DFT results

Compound, Symmetry, Case, Theory, Remark, Formation enthalpy [eV]
Ga5Al3As6Sb2, Pm, "neutral aluminum-on-antimony antisite defect (Al(Sb)) (next to 1 Al and 3 Ga), vs. pure elements, 32 atoms/cell", r2SCAN-L, doubtful: it includes the strain energy of another functional's geometry, 1.71